Q: What does r2SCAN-D4//PBE0-D3(BJ) give for the gas-phase reaction TeH(OSiMe3) → Te + SiMe3(OH) (remark: not checked against measurements; spin-orbit coupling is treated only roughly)?
A: The reaction enthalpy at 298 K is 46.3 kJ/mol.

Q: What does r2SCAN-D4//ωB97X-D3(BJ) give for the gas-phase oxidative addition MoCp2 + SiH2Cl2 → Mo(SiH2Cl)Cp2Cl (remark: the same calculation in ωB97M-V missed its lab check on transition metals' reaction enthalpies)?
A: The reaction enthalpy at 298 K is -132.2 kJ/mol.

Q: What does ωB97M-V//PBE0-D3(BJ) give for the gas-phase reaction MoO(OiPr)4 → MoO(OH)(OiPr)3 + propene (remark: not checked against measurements)?
A: The reaction enthalpy at 298 K is 74.3 kJ/mol, the Gibbs energy of reaction at 298 K and 1 bar is 17 kJ/mol, the Gibbs energy of reaction at 500 K and 1 bar is -25 kJ/mol and the Gibbs energy of reaction at 700 K and 1 bar is -66 kJ/mol.

Q: What does ωB97M-V//ωB97X-D3(BJ) give for the gas-phase reaction Hf(MeCp)2(CH3)2 + HOSiH2OSiH2OH → Hf(OSiH2OSiH2OH)(MeCp)(CH3)2 + MeCpH (second reactant: a molecular model of a pair of neighbouring silanols; surface modeled: silica; MeCpH: 1-methylcyclopentadiene) (remark: not checked against measurements; the new group bends back onto the metal, which a surface may not allow)?
A: The reaction enthalpy at 298 K is -22.0 kJ/mol, the Gibbs energy of reaction at 100 °C and 1 bar is -23.9 kJ/mol, the Gibbs energy of reaction at 200 °C and 1 bar is -24.1 kJ/mol, the Gibbs energy of reaction at 300 °C and 1 bar is -24.3 kJ/mol and the Gibbs energy of reaction at 400 °C and 1 bar is -24.3 kJ/mol.

Q: What does ωB97M(2)//PBE0-D3(BJ) give for the gas-phase reaction SiF(CH3)3 → SiF(CH2)(CH3)2 + H (remark: not checked against measurements)?
A: The reaction enthalpy at 298 K is 429.0 kJ/mol.

Q: What does PW6B95-D3(BJ)//ωB97X-D3(BJ) give for the gas-phase reaction Si(CH3)3(OCH3) + cyclo[NHSiH2NHSiH2] → Si(CH3)3(cyclo[NSiH2NHSiH2]) + CH3OH (second reactant: a molecular model of a silazane ring of two Si; surface modeled: silicon nitride) (remark: not checked against measurements; a structure keeps a stray imaginary mode)?
A: The reaction enthalpy at 298 K is 21.4 kJ/mol.

Q: What does ωB97M-V//PBE0-D3(BJ) give for the gas-phase reaction La(NEtMe)3 + H2O → La(NEtMe)2(OH) + HNEtMe (remark: not checked against measurements)?
A: The reaction enthalpy at 298 K is -77.2 kJ/mol, the Gibbs energy of reaction at 298 K and 1 bar is -91 kJ/mol, the Gibbs energy of reaction at 500 K and 1 bar is -102 kJ/mol and the Gibbs energy of reaction at 700 K and 1 bar is -113 kJ/mol.

Task: estimate the optB88-vdW//PBE0-D3(BJ) result for the gas-phase reaction RuH2(PF3)4 → RuH(PF3)4 + H (remark: not checked against measurements).
Answer: reaction enthalpy at 298 K 311.5 kJ/mol

Q: What does ωB97M-V//ωB97X-D3(BJ) (ωB97X-V for some structures) give for the bimolecular oxidative-addition reaction between Ru(C₆H₆)(g) and SiH₄(g) producing RuH(C₆H₆)(SiH₃)(g) (remark: this method missed its lab check on transition metals' reaction enthalpies)?
A: The reaction enthalpy at 298 K is -166.5 kJ/mol, the Gibbs energy of reaction at 100 °C and 1 bar is -115.7 kJ/mol, the Gibbs energy of reaction at 200 °C and 1 bar is -101.6 kJ/mol, the Gibbs energy of reaction at 300 °C and 1 bar is -87.5 kJ/mol and the Gibbs energy of reaction at 400 °C and 1 bar is -73.6 kJ/mol.

Q: What does r2SCAN-D4//ωB97X-D3(BJ) give for the gas-phase reaction MoOCl4 + SiF(OH)(OSiH3)2 → MoO(OSiF(OSiH3)2)Cl3 + HCl (second reactant: a molecular model of a silanol beside a fluoride; surface modeled: silica) (remark: not checked against measurements)?
A: The reaction enthalpy at 298 K is -14.8 kJ/mol.

Q: What does CCSD(T)//ωB97X-D3(BJ) give for the metathesis reaction WF₆ + Zn(C₂H₅)₂ → W(C₂H₅)F₅ + Zn(C₂H₅)F in the gas phase (remark: not checked against measurements)?
A: The reaction enthalpy at 298 K is 39.9 kJ/mol.

Task: estimate the PBE0-D3(BJ) result for the gas-phase reaction AlH2(EtCp) → AlH(EtCp) + H (remark: not checked against measurements).
Answer: reaction enthalpy at 298 K 316.2 kJ/mol and reaction entropy at 298 K and 1 bar 114 J/(mol K)

Q: What does r2SCAN-D4//ωB97X-D3(BJ) give for the bimolecular oxidative-addition reaction between PtCl₂(CO)₂(g) and H₂(g) producing PtH₂Cl₂(CO)₂(g) (remark: the same calculation in ωB97M-V missed its lab check on transition metals' reaction enthalpies)?
A: The reaction enthalpy at 298 K is 92.1 kJ/mol.

Task: estimate the PBE0-D3(BJ) result for the gas-phase reaction SiMe3(NEt2) + HF → SiMe3F + HNEt2 (remark: not checked against measurements).
Answer: reaction enthalpy at 298 K -94.6 kJ/mol and reaction entropy at 298 K and 1 bar 27 J/(mol K)

Task: estimate the ωB97M-V//PBE0-D3(BJ) result for the gas-phase reaction BH2(tBu) → BH + isobutane (remark: not checked against measurements).
Answer: reaction enthalpy at 298 K 346.2 kJ/mol, Gibbs energy of reaction at 298 K and 1 bar 307 kJ/mol, Gibbs energy of reaction at 500 K and 1 bar 281 kJ/mol and Gibbs energy of reaction at 700 K and 1 bar 255 kJ/mol

Q: What does r2SCAN-D4//ωB97X-D3(BJ) give for SiH(CH₃)₃ + CH₃OH → Si(CH₃)₃(OCH₃) + H₂ (gas-phase protonolysis)?
A: The reaction enthalpy at 298 K is -102.0 kJ/mol.

Q: What does ωB97M-V//PBE0-D3(BJ) give for the gas-phase reaction CH2CHCHO → CH2CH + HCO (remark: not checked against measurements)?
A: The reaction enthalpy at 298 K is 403.6 kJ/mol.

Q: What does PBE0-D3(BJ) give for the gas-phase reaction Pt(CH3)3Cp → Pt(CH3)Cp + C2H6 (remark: not checked against measurements; a ground state's spin is unsure)?
A: The reaction enthalpy at 298 K is 91.5 kJ/mol and the reaction entropy at 298 K and 1 bar is 147 J/(mol K).

Task: estimate the r2SCAN-D4//ωB97X-D3(BJ) result for the gas-phase ligand exchange Ir(CH2CHCH2)(CO)3 + Si2H6 → IrH(CO)3 + CH2CHCH2SiH2SiH3 (remark: not checked against measurements).
Answer: reaction enthalpy at 298 K 20.1 kJ/mol

Task: estimate the ωB97M(2)//PBE0-D3(BJ) result for the gas-phase reaction Al(MeCp)(CH3)2 → Al(MeCp)(CH3) + CH3 (remark: not checked against measurements).
Answer: reaction enthalpy at 298 K 328.8 kJ/mol

Task: estimate the RPBE//PBE0-D3(BJ) result for the gas-phase reaction IrI3 → IrI2 + I (remark: not checked against measurements; a ground state's spin is unsure; spin-orbit coupling is treated only roughly).
Answer: reaction enthalpy at 298 K 166.5 kJ/mol

Task: estimate the ωB97M(2)//PBE0-D3(BJ) result for the gas-phase reaction SiH3N(CH3)2 → SiH2N(CH3)2 + H (remark: not checked against measurements).
Answer: reaction enthalpy at 298 K 374.4 kJ/mol

Task: estimate the PW6B95-D3(BJ)//ωB97X-D3(BJ) result for the gas-phase ligand exchange Rh(acac)3 + BH3 → RhH(acac)2 + BH2OC(CH3)(CHC(CH3)(O)) (acac: acetylacetonate) (remark: not checked against measurements).
Answer: reaction enthalpy at 298 K -124.2 kJ/mol

Task: estimate the ωB97M-V//ωB97X-D3(BJ) result for the SiH₂Cl + SiCl₄ abstraction channel of the gas-phase SiH₂Cl₂ + SiCl₃ reaction.
Answer: reaction enthalpy at 298 K 4.3 kJ/mol, Gibbs energy of reaction at 100 °C and 1 bar 9.2 kJ/mol, Gibbs energy of reaction at 200 °C and 1 bar 10.5 kJ/mol, Gibbs energy of reaction at 300 °C and 1 bar 11.7 kJ/mol and Gibbs energy of reaction at 400 °C and 1 bar 12.8 kJ/mol